DFT results

[HSE06 hybrid DFT] CoCu2 [P-6m2]: density of states within about 0.2 eV of the Fermi level = 0.277 states/eV per atom, spin polarisation near the Fermi level = -14.84 %, largest spin moment on one atom = 2.086 μB